Computed values

Task: estimate the PBEsol result for the (110) surface of NaCl-type SnAs (film thickness 10.1 Å).
Answer: mean distance to the nearest neighbour 2.786 Å, distance between the film's outermost nuclei 8.116 Å and shortest distance between two atoms 2.762 Å

Q: What does PBE+D3(BJ) give for the (001) surface of trirutile ZnSb2O6 (film thickness 9.3 Å)?
A: The ionization energy is 7.09 eV.

Q: What does r2SCAN give for ordered CsBr0.5I0.5 [P4/mmm, tetragonal]?
A: The energy of formation is -2.00 eV/atom.

Q: What does PBEsol give for ordered In1.5Ga0.5O3 [R3, rhombohedral] (remark: doubtful: it includes the strain energy of another functional's geometry)?
A: The energy of formation is -1.68 eV/atom.

Task: estimate the PET-OMAD-S (machine-learned potential) result for MgGeTe3 [Pm, monoclinic].
Answer: energy of formation -0.28 eV/atom

Task: estimate the LDA result for the (11-20) surface of TiSi3C4 [P3m1, trigonal] (film thickness 4.7 Å) (remark: doubtful: it includes the strain energy of another functional's geometry).
Answer: surface energy 2.72 J/m2

Q: What does r2SCAN give for neutral antisite silicon on the carbon sublattice (site 2 of 2) in Si2CGe [P3m1, trigonal] (32 atoms per supercell, pure elements as reference) (remark: doubtful: it includes the strain energy of another functional's geometry)?
A: The defect formation energy is -0.20 eV.

Task: estimate the PBE+D3(BJ) result for tetragonal Bi2Pd.
Answer: density of states within about 0.2 eV of the Fermi level 0.398 states/eV per atom and mean Fermi velocity 9.151 10⁵ m/s

Task: estimate the PET-OMat-S (machine-learned potential) result for the (111) surface of α′-Ag3In (film thickness 7.2 Å).
Answer: surface energy 0.58 J/m2

Task: estimate the HSE03 result for an ultrathin sheet of ZnGeCl6.
Answer: ionization energy 8.61 eV

Task: estimate the EAM (force field) result for the (100) surface of TaW [Cmmm, orthorhombic] (film thickness 11.1 Å).
Answer: surface energy 2.65 J/m2

Task: estimate the PBEsol result for a neutral niobium vacancy in TiNbCo4 [F-43m, cubic] (24-atom simulation cell).
Answer: mean outward shift of the defect site's first shell of neighbours -0.053 Å and largest shift of a host atom 0.348 Å

Q: What does PBE give for beta-ZrSi?
A: The density of states within about 0.2 eV of the Fermi level is 0.276 states/eV per atom.

Task: estimate the PBE+D3 result for Al4Ga8C3 [C2] (remark: doubtful: it includes the strain energy of another functional's geometry).
Answer: energy of formation 0.28 eV/atom

Task: estimate the PBEsol result for Al substituting for Si (next to 2 Ge, 1 Ir and 5 Ni) in IrNi3GeSi3 [Pm] (1 in 12).
Answer: substitution energy 0.06 eV

Q: What does B3LYP give for MgZnO2 [P-4m2]?
A: The theoretical band gap is 3.99 eV.
As measured, Mg0.5Zn0.5O (alloy) has a band gap of 4.5 eV (film, metastable solid solution).